DFT results

formula & symmetry & functional & result & experimental value \\
\hline
1T-stannic selenide & - & r2SCAN+rVV10 & mass density 5.82 g cm⁻³; formation energy with respect to competing phases -67 meV/atom; cohesive energy of the solid 3.40 eV/atom & density = 6.01 g/cm³ (trigonal), cohesive energy = 3.03 eV per atom (heats of formation) \\
Nb₈LiB₃O₈ & P3̄m1 & r2SCAN & mass density 5.86 g cm⁻³; formation energy with respect to competing phases 280 meV/atom; cohesive energy of the solid 6.51 eV/atom; DOS at EF 0.55 per eV per atom & - \\
ZrC₅₃ & F4̄3m & r2SCAN & mass density 3.75 g cm⁻³; formation energy with respect to competing phases 402 meV/atom; cohesive energy of the solid 7.21 eV/atom & - \\
ZnRhCoTe & P4̄m2 & r2SCAN & mass density 7.94 g cm⁻³; formation energy with respect to competing phases 198 meV/atom; cohesive energy of the solid 3.64 eV/atom; DOS at EF 0.28 per eV per atom & - \\
U₃V₂O₂₃Se₃ & C2 & r2SCAN+D4 & mass density 4.92 g cm⁻³; formation energy with respect to competing phases 29 meV/atom & - \\
LiInO2 & Fd-3m & r2SCAN+rVV10 & mass density 5.86 g cm⁻³; formation energy with respect to competing phases 29 meV/atom; cohesive energy of the solid 4.46 eV/atom & - \\
Y₂Ca₂Se₅ & P3̄m1 & r2SCAN+rVV10 & mass density 4.43 g cm⁻³; formation energy with respect to competing phases 45 meV/atom; cohesive energy of the solid 5.17 eV/atom & - \\
CuCdZnTe3 & P-3m1 & PBEsol & mass density 6.23 g cm⁻³; formation energy with respect to competing phases 102 meV/atom; DOS at EF 0.42 per eV per atom & - \\
ordered SnTe₀.₅Se₀.₅ & Pmc2₁ & r2SCAN+rVV10 & mass density 6.13 g cm⁻³; formation energy with respect to competing phases 22 meV/atom; cohesive energy of the solid 3.36 eV/atom & - \\
FeIrTa2O8 & Imm2 & r2SCAN+U & mass density 9.07 g cm⁻³ & - \\
Yb₄BaTe₅ & R3̄m & r2SCAN+rVV10 & mass density 7.50 g cm⁻³; formation energy with respect to competing phases 21 meV/atom; cohesive energy of the solid 4.24 eV/atom & - \\
disodium trisilicate (Na₂Si₃O₇) & P4̄2₁m & r2SCAN & mass density 2.84 g cm⁻³; formation energy with respect to competing phases 21 meV/atom; cohesive energy of the solid 5.78 eV/atom & - \\
Hf₈N₉ & Immm & r2SCAN & mass density 12.48 g cm⁻³; cohesive energy of the solid 7.40 eV/atom; DOS at EF 0.212 per eV per atom & - \\
CaThGe3O9 & R-3 & r2SCAN & mass density 6.37 g cm⁻³; formation energy with respect to competing phases 53 meV/atom; cohesive energy of the solid 5.78 eV/atom & - \\
Ta₃MnS₆ & P6₃22 & r2SCAN & mass density 7.16 g cm⁻³; formation energy with respect to competing phases -31 meV/atom; cohesive energy of the solid 5.76 eV/atom; DOS at EF 0.27 per eV per atom & - \\
Ti₃Zr₂N₆ & Cmmm & r2SCAN & mass density 5.53 g cm⁻³; cohesive energy of the solid 6.64 eV/atom; DOS at EF 0.231 per eV per atom & - \\
Ba5Mo4O15 & P-3m1 & r2SCAN & mass density 6.57 g cm⁻³; formation energy with respect to competing phases 8 meV/atom; cohesive energy of the solid 5.86 eV/atom; DOS at EF 0.11 per eV per atom & - \\
cubic cobaltosic oxide & - & r2SCAN & mass density 6.14 g cm⁻³; cohesive energy of the solid 5.01 eV/atom & density = 6 g/cm³, cohesive energy = 3162 kJ/mol (298.15 K, atomisation enthalpy at 298 K) \\
SnCdCu₂SeS₃ & Cm & r2SCAN & mass density 5.04 g cm⁻³; formation energy with respect to competing phases 18 meV/atom; cohesive energy of the solid 3.43 eV/atom & - \\
CrZn₃CdON₄ & P1 & r2SCAN+rVV10 & mass density 6.02 g cm⁻³; formation energy with respect to competing phases 89 meV/atom; cohesive energy of the solid 3.69 eV/atom & - \\
TbZr2Ru3 & P4/mmm & r2SCAN & mass density 9.87 g cm⁻³; formation energy with respect to competing phases -4 meV/atom; DOS at EF 0.30 per eV per atom & - \\
Mg₃Y₆O₂N₂Se₆F₂ & P1̄ & r2SCAN+rVV10 & mass density 5.06 g cm⁻³; formation energy with respect to competing phases 7 meV/atom; cohesive energy of the solid 5.65 eV/atom & - \\
ordered RuTe₀.₂₅Se₁.₇₅ & R3 & r2SCAN+rVV10 & mass density 8.27 g cm⁻³; cohesive energy of the solid 4.53 eV/atom & - \\
CdBe4Te5 & C2 & r2SCAN+rVV10 & mass density 5.33 g cm⁻³; formation energy with respect to competing phases 27 meV/atom; cohesive energy of the solid 3.38 eV/atom & - \\